DFT results

disilicon dinitride oxide(110) slab in Cmc2_1, 18.8 Å thin film by RPBE+D3 => electron affinity 2.77 eV
Pb2OFCl(110) slab in Cmme, 10.6 Å thin film by GGA-PBEsol => electron affinity 3.05 eV
brannerite-type cadmium metavanadate(010) slab, 3.5 Å thin film by GGA-PBEsol => electron affinity 5.18 eV
monoclinic InGaO3 in C2/m, (100) surface, 12.7 Å film by HSE => electron affinity 4.33 eV
SnGe in F-43m, (110) surface, 6.6 Å film, hydrogen-capped by GGA-PBE => electron affinity 3.82 eV
ordered WS1.5Se0.5 in Cm, 2D sheet, 1-layer slab by r²SCAN (remark: doubtful) => electron affinity 3.60 eV
β-gallium(II) sulfide, 2D sheet, 4L by r2SCAN+D3(BJ)-ATM => electron affinity 3.85 eV
Mg4Se3Te in Cm, (010) surface, 4.3 Å film by HSE06+D3(BJ) => electron affinity 2.94 eV
SnGe2(11-20) slab in P-3m1, 4.3 Å slab, dangling bonds saturated with H by DFT-LDA => electron affinity 3.24 eV
ScSbSeTe2, 2D sheet by r²SCAN (remark: doubtful) => electron affinity 4.11 eV
tantala(010) slab in Pmmn, 13.1 Å thin film by GGA-PBE => electron affinity 4.56 eV; vs measured: Ta2O5 (phase not stated): electron affinity = 3.2 eV
rocksalt lithium hydride(110) slab, 9.9 Å thin film by HSE => electron affinity 0.98 eV